Calculated properties

compound & symmetry & system & method & result \\
\hline
B4P2AsSb & R3m & (11-20) surface, 6.7 Å film & HSE06 hybrid DFT & calculated band gap 1.02 eV \\
La2YSc & Cm & neutral Y vacancy, 36-atom cell & DFT (PBEsol) & density of states within about 0.4 eV of the Fermi level 1.502 states/eV per atom \\